First-principles data

r2SCAN with spin–orbit coupling predicts that ScB2C2 [Pbam] (remark: The undoped crystal's own electrons and holes change the coefficient by 10 μV/K or more up to 10²¹ per cm³ at 300 K, up to 10²¹ at 600 K and up to 10²¹ at 900 K, and the second set's often at heavier doping and lower temperature too. Those values, of which some even have their sign reversed, hang on the overlap, and on giving electrons and holes the same relaxation time. r2SCAN can close a real gap) has an intrinsic conductivity normalised by the relaxation time τ at 300 K of 390 ×10¹⁸ per Ω m s, an intrinsic conductivity normalised by the relaxation time τ at 600 K of 390 ×10¹⁸ per Ω m s and an intrinsic conductivity normalised by the relaxation time τ at 900 K of 390 ×10¹⁸ per Ω m s. DFT-r2SCAN gives lutetium indium oxide (LuInO3) [P63cm] a lutetium phonon band centre of 129 cm⁻¹, an indium phonon band centre of 184 cm⁻¹ and an oxygen phonon band centre of 424 cm⁻¹. DFT-HSE06 gives hexagonal dysprosium trihydroxide a high-frequency relative permittivity of 3.03, a refraction index of 1.74, an optical birefringence of 0.049, a reflectance R (hν < E_g) of 0.073 and a clamped-ion polarisability of 5.76 Å³ per formula unit. r2SCAN+rVV10 predicts that SnGe2As3 [C2/m] has a tin phonon band centre of 137 cm⁻¹, a germanium phonon band centre of 183 cm⁻¹ and an arsenic phonon band centre of 161 cm⁻¹.